crystal  case  theory  remark  surface stress f_xx (x along the 9.17 Å cell edge, tensile > 0) [N/m]  surface stress perpendicular to the 9.17 Å cell edge (tensile positive) [N/m]  shear surface stress abs(f_12) (axis 1 along the 9.17 Å lattice vector) [N/m]
a free-standing (001) film of 10 cation layers cut from rutile (P42/mnm) TiO2  2×2 cell, with 4 NH3 taken up on each face per 84 Å² cell  r²SCAN+rVV10  not checked against measurements  -0.20  -0.35  0.02